Calculated properties

Within PBE, Ca1 H6 Hf1 (R3̄m) is found to have a ρ_calc of 6.107 g/cm³, a mean nearest-neighbour (NN) spacing of 1.994 Å, a unit cell dimension a of 3.462 Å, a lattice parameter c of 17.65 Å and a Ca-site bond length averaged over the 14 nearest neighbours of 2.393 Å.